Within LDA, a two-dimensional crystal of GeSb2Se4 (uniaxial strain of +1% in the sheet plane, transverse to the shortest primitive vector) (remark: doubtful) is found to have a VBM depth below vacuum of 4.92 eV.